The band of the bend of OH bonded to two Hf (the 2nd highest in wavenumber of 3 such; one mode per cell) at the reacting site before the step O-H* + HfCp2Cl2 → O-Hf(C5H5)2Cl* + HCl on hydroxylated monoclinic HfO2(-111), with 2.3 terminal OH and 2.3 bridging OH per nm² (1.3 nm² cell) was studied in r2SCAN+rVV10 (remark: such values missed their lab check in r2SCAN+rVV10; other bonds also changed, which the equation doesn't show), where its wave number (harmonic) equals 721 1/cm and its harmonic frequency with H replaced by D equals 531 1/cm.
The band of the Si-O stretch of OH bonded to Si (mixed with the bend of OH bonded to Si; motion of the slab's own bonds; 9 modes per cell) at the reacting site before the step O-H* + Hf(OMe)4 → O-Hf(OMe)3* + MeOH on low-cristobalite SiO₂(101) (single-silanol coverage: 4.9 nm⁻²) (simulation cell of 1.6 nm²) was studied in rev-vdW-DF2 (remark: such values missed their lab check in r2SCAN+rVV10), where its intensity-weighted centroid of the harmonic frequencies equals 900 1/cm.